Calculated properties

1. TlMnF₄·H₂O [No. 15]: r2SCAN+U (remark: without LO-TO splitting) highest optical phonon frequency at Γ 3577 1/cm
2. SnP [No. 107]: r²SCAN TCR at room temperature 0.38 % per K, ρ(77 K) 1.1 μΩ-cm, electrical resistivity ρ at room temperature of a 8 nm wire oriented along the most favourable of the three axes 17 μΩ-cm, current-weighted electron mean free path at room temperature 15 nm, Drude lifetime τ_D at room temperature 10 fs, electronic thermal conductivity from the Wiedemann–Franz law at room temperature 86 W/(m K)
3. Ba₂ZnSb₂ [No. 72]: r2SCAN+rVV10 (remark: without LO-TO splitting) highest optical phonon frequency at Γ 171 1/cm
4. CaAs [No. 189], conduction-band electrons: HSE06 + SOC Seebeck coefficient at 600 K and a carrier concentration of 1e+18 cm⁻³ -285 μV/K, Seebeck coefficient at 600 K and a carrier concentration of 1e+19 cm⁻³ -339 μV/K, Seebeck coefficient at 600 K and a carrier concentration of 1e+20 cm⁻³ -180 μV/K, Seebeck coefficient at 600 K and a carrier concentration of 1e+21 cm⁻³ -69 μV/K
5. SrAg₂SnSeS₃ [No. 1], at a temperature of 300 K: r2SCAN+rVV10 lattice component of thermal conductivity (κ_l) 0.55 W/(m K), isotopically pure lattice thermal conductivity 0.55 W/(m K), polycrystalline lattice thermal conductivity (100 nm grain size) 0.49 W/(m K), thermal diffusivity α (lattice only) 0.34 mm²/s, isochoric volumetric heat capacity 1.62 MJ/(m³ K), specific-heat-weighted anharmonic phonon linewidth in percent of frequency 7.7
6. C₂H₁₀N₂O₁₂S₄Zn₃ [No. 15]: r2SCAN+rVV10 N root mean square displacement (1D RMSD) at 0 K 0.070 Å, H root mean square displacement (1D RMSD) at 0 K 0.138 Å, Zn root mean square displacement (1D RMSD) at 0 K 0.050 Å, C root mean square displacement (1D RMSD) at 0 K 0.068 Å, S root mean square displacement (1D RMSD) at 0 K 0.051 Å, O root mean square displacement (1D RMSD) at 0 K 0.069 Å
7. wolframite-type ZnWO₄: r²SCAN average linear coefficient of thermal expansion (CTE) at 1000 K 10.3 ppm/K, average linear coefficient of thermal expansion (CTE) at 1300 K 10.4 ppm/K
8. CsRbWS4 [P21/m]: r2SCAN+rVV10 (remark: without LO-TO splitting) highest optical phonon frequency at Γ 489 1/cm
9. pyrochlore Sc2Si2O7 [Fd-3m], holes: r2SCAN + SOC Seebeck coefficient at room temperature and a carrier concentration of 1e+18 cm⁻³ 766 μV/K, Seebeck coefficient at room temperature and a carrier concentration of 1e+19 cm⁻³ 567 μV/K, Seebeck coefficient at room temperature and a carrier concentration of 1e+20 cm⁻³ 370 μV/K, Seebeck coefficient at room temperature and a carrier concentration of 1e+21 cm⁻³ 178 μV/K
10. ordered SrHf₀.₅Zr₀.₅O₃ [No. 225], conduction-band electrons: r2SCAN + SOC Seebeck coefficient at 600 K and a carrier concentration of 1e+18 cm⁻³ -605 μV/K, Seebeck coefficient at 600 K and a carrier concentration of 1e+19 cm⁻³ -408 μV/K, Seebeck coefficient at 600 K and a carrier concentration of 1e+20 cm⁻³ -222 μV/K, Seebeck coefficient at 600 K and a carrier concentration of 1e+21 cm⁻³ -88 μV/K
11. BiRuSe [No. 14], at a temperature of 300 K: r²SCAN κ_L ∥ a (within one 100 nm grain) 5.0 W/(m K), κ_L along b in a single 100 nm grain 5.3 W/(m K), lattice thermal conductivity along the c axis within a single 100 nm grain 5.2 W/(m K)
12. C₁₂H₆N₄O₂Zn [No. 7]: r2SCAN+rVV10 and r2SCAN longitudinal piezoelectric e constant maximised over direction 0.12 C/m2, longitudinal piezoelectric d constant maximised over direction 8.6 pC/N, largest piezoelectric shear constant d 14.2 pC/N, absolute value of the hydrostatic piezoelectric modulus d_h 2.1 pC/N, highest longitudinal piezoelectric coefficient g 256 mV m/N, largest electromechanical coupling k_t² 1.4 %